DFT-HSE06 run on HfSiO4 (hafnium silicate) (space group No. 141), Fe substitutional on Hf (FeHf), charge +1, spin 7/2, about C1 symmetry, nucleus: O with 1 Si at 1.63 Å, 1 Fe at 1.98 Å and 1 Hf at 2.26 Å, 1.98 Å from the atom with the most spin finished: ¹⁷O isotropic hyperfine coupling constant = -12.2 MHz, ¹⁷O dipolar hyperfine coupling T (A∥ = a_iso + 2T) = -1.47 MHz, ¹⁷O quadrupole coupling constant = -3.56 MHz, asymmetry parameter of the electric-field-gradient (EFG) tensor = 0.87, ∫(ρ↑ − ρ↓) dV over the atom's Voronoi cell = 0.105 electrons, atomic s spin population ρs (PAW sphere) = 0.010 electrons
PBEsol on HSE06 geometries run on m-zirconia, Pt substitutional on Zr (PtZr), charge -1, spin 1/2, about C1 symmetry, nucleus: O with 3 Zr at 2.08 to 2.19 Å and 1 Pt at 2.29 Å, 2.29 Å from the atom with the most spin (remark: this charge is never the stable one) finished: ¹⁷O isotropic hyperfine coupling constant = -89.0 MHz, ¹⁷O dipolar hyperfine coupling T (A∥ = a_iso + 2T) = -15.9 MHz, ¹⁷O quadrupole coupling constant = -2.83 MHz, ∫(ρ↑ − ρ↓) dV over the atom's Voronoi cell = 0.119 electrons
r²SCAN on HSE06 geometries run on monoclinic hafnium oxide, Nb-Sc pair (NbHf–ScHf), charge -1, spin 1/2, about C1 symmetry, nucleus: O with 3 Hf at 2.15 to 2.26 Å and 1 Nb at 2.17 Å, 2.17 Å from the atom with the most spin (remark: in a test radical the isotropic part was over 25% off the all-electron value) finished: ¹⁷O isotropic hyperfine coupling constant = -1.93 MHz, ¹⁷O dipolar hyperfine coupling T (A∥ = a_iso + 2T) = -3.91 MHz
PBEsol on HSE06 geometries run on rutile GeO2 (space group P42/mnm), Ga on Ge's site next to Si on Ge's site, charge +1, spin 1, about Cs symmetry, nucleus: O with 1 Si at 1.85 Å, 1 Ge at 2.07 Å and 1 Ga at 2.10 Å, 3.09 Å from the atom with the most spin (remark: not a gapped ground state in this method) finished: ¹⁷O isotropic hyperfine coupling constant = -10.1 MHz, ¹⁷O dipolar hyperfine coupling T (A∥ = a_iso + 2T) = -34.5 MHz, ¹⁷O quadrupole coupling constant = -3.15 MHz, ∫(ρ↑ − ρ↓) dV over the atom's Voronoi cell = 0.459 electrons